Simulation summary

formula; symmetry; case; method; remark; result; measured
AlCoSi; F-43m; -; DFT-r2SCAN; -; heat of formation -0.3 eV atom⁻¹; -
C13CrTi15; R3m; -; DFT-PBEsol; -; "maximum on-site magnetic moment 0.57 μB; spontaneous magnetization 0.02 T; abs((N_↑ − N_↓)/(N_↑ + N_↓)) at EF 2 %; energy of the lowest non-ferromagnetic order relative to the ferromagnetic state 4 meV per magnetic atom"; -
ClLaO6S; P-1; ISPIN = 1; r2SCAN+rVV10; -; "crystal density 3.95 g/cm^3; cohesive energy 4.67 eV atom⁻¹"; -
SnGeAs2; I-42d; -; DFT-r2SCAN; -; net spin moment 0.0 μ_B/atom; -
La3O13PaTh3; R3; -; r2SCAN, Reuss's bound at 300 K; -; BR (300 K, r2SCAN) 157.8 GPa; -
As3Ca3La; R3c; -; r2SCAN+rVV10; -; cell volume per atom 26 A^3/atom; -
Cu2Mn4NPt2; P4/mmm; -; DFT-r2SCAN; -; cell volume per atom 13 A^3/atom; -
PdPtAl4; P4/mmm; -; the RPA on formation and cohesion (on r2SCAN's orbitals); -; "formation energy in the random phase approximation -0.76 eV atom⁻¹; atomisation energy per atom within the random phase approximation (RPA) 4.44 eV atom⁻¹"; -
AlAs4InMgSi; I-4; -; DFT-HSE06; -; "calculated minimum vertical gap between the valence and conduction bands 1.95 eV; crystal density 4.20 g/cm^3; energy relative to competing phases 5 meV/atom"; -
MgS; P-43m; -; a fit to the RPA's screening (on r2SCAN's bands); -; inverse screening length 1.15 Å⁻¹; -
As4BaCo2Nb2; Imma; -; DFT-r2SCAN; -; heat of formation -0.6 eV atom⁻¹; -
(112)-oriented As3Sc4 surface; I4/mmm; -; r2SCAN+rVV10; -; vacuum work function 3.8 eV; -
GeLaLi; P6_3mc; -; DFT-r2SCAN; -; net spin moment 0.0 μ_B/atom; -
Be3Zn3P4; Pm; (10-2) surface; DFT-r2SCAN; may be polar; surface energy σ 0.6 J/m^2; -
AlNbIrTe5; Pnma; -; r2SCAN+rVV10; -; calculated band gap 0.0 eV; -
(10-11)-oriented B22Ir2Os3V9 surface; P-6m2; -; DFT-r2SCAN; -; surface energy σ 3.4 J/m^2; -
Pd15P2; R-3; (10-14) surface; DFT-r2SCAN; -; surface energy σ 1.5 J/m^2; -
Bi2Se4Sr; P2_1/m; ISPIN = 1; DFT-r2SCAN; -; "crystal density 6.15 g/cm^3; cohesive energy 3.33 eV atom⁻¹"; -
Hf2MnZn3; P6_3/mmc; -; DFT-r2SCAN; -; cell volume per atom 16 A^3/atom; -
(011)-oriented H3Pr surface; Pnnm; -; DFT-PBEsol; 4f levels left out; ionization potential 4.3 eV; -
NbPdS3; Pm; -; r2SCAN+rVV10; -; calculated band gap 0.0 eV; -
Be8Cr13Ni9O40Sn2; P-1; -; DFT-r2SCAN; -; net spin moment 0.1 μ_B/atom; -
Hg3K4Na2PbSn2; Cmcm; -; r2SCAN+rVV10; -; heat of formation -0.3 eV atom⁻¹; -
In2LiO6Ru; R3; -; DFT-r2SCAN; -; net spin moment 0.0 μ_B/atom; -
Be3Co4Ga2; P4/mmm; -; DFT-r2SCAN; -; "crystal density 7.20 g/cm^3; energy relative to competing phases 60 meV/atom; cohesive energy 4.14 eV atom⁻¹; N(EF) 0.55 per eV per atom"; -
LiFe(SO4)F; P-1; -; r2SCAN+U; -; calculated band gap 2.9 eV; -
La2FeAlO6; R-3; -; r2SCAN+U; -; "crystal density 6.55 g/cm^3; energy relative to competing phases 21 meV/atom"; -
F2SSn; P-1; -; r2SCAN+rVV10; -; cell volume per atom 20 A^3/atom; -
(001)-oriented HgNa2Sn surface; Cmcm; -; r2SCAN+rVV10; -; surface energy σ 0.6 J/m^2; -
SrZnGa2S5; Pca21; -; DFT-r2SCAN; -; net spin moment 0.0 μ_B/atom; -
stannite CoCu2GeS4; -; -; DFT-r2SCAN; -; "maximum on-site magnetic moment 2.26 μB; spontaneous magnetization 0.00 T; energy of the lowest non-ferromagnetic order relative to the ferromagnetic state -28 meV per magnetic atom"; -
Mn2NiO4; P2/m; -; r2SCAN+U; -; "maximum on-site magnetic moment 4.22 μB; spontaneous magnetization 0.92 T; energy of the lowest non-ferromagnetic order relative to the ferromagnetic state -59 meV per magnetic atom"; Mn2NiO4 (phase not stated): saturation moment per atom = 0.25 μB (4.2 K, cation distribution parameter y = 0.93)